Calculated properties

Bi2O2Se (bismuth oxyselenide) [I4/mmm, no. 139]
functional: full matrix elements in PBEsol, on HSE06's bands
μ_h from full matrix elements: 21 cm2/V·s

MgBe3Te4 [Pmn21], carriers: holes
functional: full matrix elements in PBEsol, on HSE06's bands
μ_h from full matrix elements: 260 cm2/V·s

BiLa3S6 [R-3, no. 148]
functional: full matrix elements in PBEsol, on HSE06's bands
μ_h from full matrix elements: 7 cm2/V·s

zinc blende beryllium selenide [F-43m, no. 216], carriers: holes
functional: full matrix elements in PBEsol, on HSE06's bands
μ_h from full matrix elements: 260 cm2/V·s

Sc4C3 [I-43d]
functional: full matrix elements in PBEsol, on HSE06's bands
μ_h from full matrix elements: 760 cm2/V·s

ZnTe (zinc telluride), carriers: holes
functional: full matrix elements in PBEsol, on HSE06's bands
μ_h from full matrix elements: 170 cm2/V·s

RuSi2 [Cmce, no. 64]
functional: full matrix elements in PBEsol, on HSE06's bands
μ_h from full matrix elements: 1500 cm2/V·s

Be3ZnSe4 [P-43m, no. 215], carriers: holes
functional: full matrix elements in PBEsol, on HSE06's bands
μ_h from full matrix elements: 130 cm2/V·s